With optB88-vdW on rev-vdW-DF2 geometries, we obtain for an ordered monolayer of the carboxylic acid C12H25NO2 (R-COOH → RCOO* + H*, R = 11-aminoundecyl, H* on a surface anion) on bare m-ZrO2(-111) surface (areal density 2.25 nm⁻², 1-molecule supercell) (remark: this kind of calculation missed its lab check; such changes were mostly too negative) a work function change upon coating (vacuum level shift, no band bending) of -0.68 eV. Calculations on the splitting of the cyclic adsorbate CH2CHCHCHCHCH into adsorbed C6H6 and one hydrogen adatom on the (100) face of iridium with rev-vdW-DF2 (remark: this method missed its lab check) yield an E_TS − E_IS, with the adsorbed reactant as initial state of 0.59 eV. Calculations on heavily zinc-doped SiGe (F-43m, 1.5×10²¹ dopant atoms/cm³ on 6.25% of the germanium sites) (ordered alloy, neutral dopants in a periodic supercell, undoped r2SCAN lattice parameters, without SOC) with TASK on r²SCAN geometries (remark: the same calculation in HSE06 missed its lab check) yield a hole optical mass from rigid-band filling of the pure host to the same carrier concentration of 0.364 m₀ and an unscreened ħω_p (undoped host, rigid bands, same hole concentration) of 3.33 eV. With hybrid DFT (HSE06), we obtain for a C_O-Y_Zr pair in HZO (HfZrO4) in Pc (polar orthorhombic phase, Hf and Zr in alternate (001) planes, charge 0, spin 1/2, on the O site with 2 Hf and 1 Zr at a mean 2.11 Å, about C1 symmetry, nucleus: C with 1 O at 1.42 Å, 2 Hf at 2.17 to 2.21 Å, 1 Y at 2.52 Å and 1 Zr at 2.73 Å, part of the defect and with the most spin) (remark: this charge is never the stable one) an isotropic ¹³C hyperfine coupling constant of 45.4 MHz, a dipolar part of the ¹³C hyperfine interaction, (A∥ − A_iso)/2 of 59.8 MHz, a spin density integrated over the atom's Voronoi cell of 0.642 electrons, a s-orbital spin population in the atom's PAW sphere of 0.017 electrons and a net p-electron spin within the atom's projector augmented-wave sphere of 0.318 electrons. Calculations on Si-H cleavage, SiH2(CH3)-H cluster for H-rich SiC or SiCO, HF2⁻, aqueous (3 added explicit waters, c(etchant) = 1 mol/L, direct no-adduct path instead of the lowest path located) with PBE0-D3(BJ)/SMD//B3LYP-D4 (remark: this method missed its lab check) yield a free energy of activation ΔG_act (25 °C, max. rise from reactants or any prior minimum) of 89.6 kJ mol⁻¹. Calculations on Mo_C in orthorhombic silicon carbodiimide nitride (Si2CN4) in Aea2 with hybrid DFT (HSE06) yield a shortest Mo–N bond length, q = -1 of 1.75 Å, a displacement of Mo from the lattice site in charge state -1 of 1.23 Å, a shortest Mo–N bond length, q = -2 of 1.75 Å, a displacement of Mo from the lattice site in charge state -2 of 1.29 Å, a shortest Mo–N bond length, q = -3 of 1.77 Å and a displacement of Mo from the lattice site in charge state -3 of 1.24 Å. With a mean-field microkinetic model on RPBE//rev-vdW-DF2 (worse than guessing on published processes), we obtain for thermal ALD of Ni on Ni(111) from Ni(dmap)2, then O3 (doses: 10 Pa for 2 s then 100 Pa for 10 s, with 5 s purges, dmap: 1-dimethylamino-2-propoxide) (remark: this model missed its lab check; the growth of metal is probably false, as such processes give oxides; the model has no sink for the precursor's carbon, so any that stays limits growth; saturation is unsure, as dense layers rebuild the surface; no growth of Ni, with solid NiO favoured; that may be false, as this functional puts deposition too far uphill) a net Ni GPC at 100 °C of 0.00 atoms/nm² and a net Ni GPC at 200 °C of 0.00 atoms/nm². With ωB97M-V/SMD//B3LYP-D4, we obtain for Si-Ge bond breaking by OH⁻(aq) in SiGe modeled as a SiH2(GeH3)-GeH3 cluster (with 6 extra explicit water molecules and 1 M etchant, via an associative route) (remark: this method missed its lab check) a ΔE_el(separated reactants → product complex) of -107.5 kJ mol⁻¹. With TASK on r²SCAN geometries, we obtain for heavily zinc-doped SiGe (F-43m, 1.5×10²¹ dopant atoms/cm³ on 6.25% of the silicon sites) (ordered alloy, neutral dopants in a periodic supercell, undoped r2SCAN lattice parameters, without SOC) (remark: not checked against measurements) a VBM position above E_F in the charged, jellium-compensated undoped cell with the same hole count of 0.739 eV. Calculations on Hg on Sn's site in rutile SnO2 in P42/mnm (charge -1, spin 1/2, about C2h symmetry, nucleus: Hg with 6 O at 2.14 to 2.31 Å, part of the defect and with the most spin) with PBEsol on HSE06 geometries yield a spin density integrated over the atom's Voronoi cell of 0.263 electrons. Calculations on the splitting of surface-bound RhF6 into surface-bound RhF5 and F on the Al/Rh-terminated (110) face of RhAl already carrying 15.8 adsorbed rhodium atoms per square nanometer (in-plane cell area 1.01 nm²) with harmonic transition-state theory on r²SCAN+rVV10//rev-vdW-DF2 (remark: the same calculation in rev-vdW-DF2 missed its lab check on clean surfaces' barriers; the surface itself rearranges; may include the slab's own magnetism; the program warned about an electronic state; may be too fast, as any rise to the separated fragments isn't counted) yield a log10 of the forward rate constant in s⁻¹ at 200 °C of 9.9, a log10 of the forward rate constant in s⁻¹ at 300 °C of 10.4 and a log10 of the forward rate constant in s⁻¹ at 400 °C of 10.7. Calculations on an H atom (neighbours Ga at 1.56 Å (which has 3 O); nearest O at 2.75 and 2.75 Å) at an O vacancy holding two H (charge 0; as two H on metals; the missing O was bonded to 2 Ga and 1 Zn; nearest metals Ga at 2.0 Å, Zn at 2.0 Å, Ga at 2.3 Å, Ga at 3.2 Å and Ga at 3.2 Å) in amorphous oxide of Ga and Zn in the atomic ratio 2:1 with DFT (r2SCAN) (remark: such values missed their lab check, which had only other elements; a learned potential made the glass) yield a ²H quadrupole coupling constant C_Q of 0.076 MHz and an EFG tensor asymmetry of 0.03.